- InSiAs in Imm2, #44: r2SCAN+rVV10 calculated density 4.80 g cm⁻³, formation energy ΔE_cp relative to the most competing phases 93 meV atom⁻¹, cohesive energy 3.66 eV/atom
- CaCu2Sn2 in C2/m, #12: DFT (r2SCAN) calculated density 6.36 g cm⁻³, formation energy ΔE_cp relative to the most competing phases -12 meV atom⁻¹, cohesive energy 3.62 eV/atom, DOS at the Fermi level 0.34 per eV per atom
- Ba2La2Cu2Ti2O11 in P4/mmm, #123: r2SCAN+U calculated density 6.42 g cm⁻³, formation energy ΔE_cp relative to the most competing phases -20 meV atom⁻¹
- Ni3Cu in I4/mmm, #139: DFT (r2SCAN) calculated density 9.29 g cm⁻³, formation energy ΔE_cp relative to the most competing phases 41 meV atom⁻¹, cohesive energy 4.42 eV/atom, DOS at the Fermi level 0.84 per eV per atom
- Mn3Ir in P63/mmc, #194: DFT (r2SCAN) calculated density 10.49 g cm⁻³, formation energy ΔE_cp relative to the most competing phases 28 meV atom⁻¹, cohesive energy 4.54 eV/atom, DOS at the Fermi level 0.51 per eV per atom; vs observed: Mn3Ir (L12 (AuCu3 type), Pm-3m): density 11070 kg/m³, or 11.07 g/cm³
- TiMn2 in P63/mmc: DFT (r2SCAN) calculated density 6.15 g cm⁻³, cohesive energy 3.85 eV/atom, DOS at the Fermi level 0.56 per eV per atom
- Fe2Ge3O8 in C2/m, #12: r2SCAN+U calculated density 5.51 g cm⁻³, formation energy ΔE_cp relative to the most competing phases 36 meV atom⁻¹
- LiCu2P2 in I4/mmm, #139: DFT (r2SCAN) calculated density 4.61 g cm⁻³, formation energy ΔE_cp relative to the most competing phases -22 meV atom⁻¹, cohesive energy 3.62 eV/atom, DOS at the Fermi level 0.18 per eV per atom
- Ti5ZnSb2 in I4/mcm, #140: r2SCAN+rVV10 calculated density 6.54 g cm⁻³, formation energy ΔE_cp relative to the most competing phases -12 meV atom⁻¹, cohesive energy 4.50 eV/atom, DOS at the Fermi level 0.69 per eV per atom
- Sr3Ga2O6 in C2/c: DFT (r2SCAN) calculated density 3.84 g cm⁻³, formation energy ΔE_cp relative to the most competing phases 183 meV atom⁻¹, cohesive energy 5.04 eV/atom
- Y3Pt in Pnma, no spin: DFT (r2SCAN) calculated density 6.86 g cm⁻³, cohesive energy 5.26 eV/atom, DOS at the Fermi level 1.004 per eV per atom
- Hf4CuSi4 in C2/m: DFT (r2SCAN) calculated density 10.08 g cm⁻³, formation energy ΔE_cp relative to the most competing phases -10 meV atom⁻¹, cohesive energy 6.16 eV/atom, DOS at the Fermi level 0.32 per eV per atom
- Sc5Hf3N8 in R-3m, #166: DFT (r2SCAN) calculated density 7.92 g cm⁻³, formation energy ΔE_cp relative to the most competing phases -7 meV atom⁻¹, cohesive energy 7.00 eV/atom, DOS at the Fermi level 0.20 per eV per atom
- Rh3CuZn4 in I4/mmm, #139: DFT (r2SCAN) calculated density 10.05 g cm⁻³, formation energy ΔE_cp relative to the most competing phases -2 meV atom⁻¹, cohesive energy 3.68 eV/atom, DOS at the Fermi level 0.25 per eV per atom
- Li2NbO3 in Immm, #71: DFT (r2SCAN) calculated density 4.68 g cm⁻³, formation energy ΔE_cp relative to the most competing phases 82 meV atom⁻¹, DOS at the Fermi level 0.22 per eV per atom
- Ir3Zn2Si in Cmmm: DFT (r2SCAN) calculated density 15.38 g cm⁻³, formation energy ΔE_cp relative to the most competing phases -13 meV atom⁻¹, cohesive energy 5.29 eV/atom, DOS at the Fermi level 0.17 per eV per atom
- Tl2MnSiTe4 in I-42m, #121: r2SCAN+rVV10 calculated density 6.71 g cm⁻³, formation energy ΔE_cp relative to the most competing phases -17 meV atom⁻¹, cohesive energy 3.21 eV/atom
- Na2GaH5 in I41/amd, #141: r2SCAN+rVV10 calculated density 1.77 g cm⁻³, formation energy ΔE_cp relative to the most competing phases 35 meV atom⁻¹, cohesive energy 2.29 eV/atom
- Al2TiN3 in P-3m1, #164: DFT (r2SCAN) calculated density 4.58 g cm⁻³, formation energy ΔE_cp relative to the most competing phases 202 meV atom⁻¹, cohesive energy 5.90 eV/atom, DOS at the Fermi level 0.19 per eV per atom
- AgHg2AlS4 in I-42m: DFT (r2SCAN) calculated density 5.86 g cm⁻³, formation energy ΔE_cp relative to the most competing phases 22 meV atom⁻¹, cohesive energy 2.96 eV/atom
- Bi2FeGaO6 in P1: DFT (r2SCAN) calculated density 7.97 g cm⁻³, formation energy ΔE_cp relative to the most competing phases 21 meV atom⁻¹, cohesive energy 4.48 eV/atom
- AcBiSe in I4/mmm, #139: r2SCAN+rVV10 calculated density 9.00 g cm⁻³, formation energy ΔE_cp relative to the most competing phases -82 meV atom⁻¹, cohesive energy 4.71 eV/atom, DOS at the Fermi level 0.08 per eV per atom
- PrRuGe in P4/nmm, #129: DFT (r2SCAN) calculated density 8.09 g cm⁻³, formation energy ΔE_cp relative to the most competing phases -33 meV atom⁻¹, DOS at the Fermi level 0.73 per eV per atom
- Y4Ni3C5 in C2/m, #12: DFT (r2SCAN) calculated density 5.61 g cm⁻³, formation energy ΔE_cp relative to the most competing phases 49 meV atom⁻¹, cohesive energy 6.12 eV/atom, DOS at the Fermi level 0.44 per eV per atom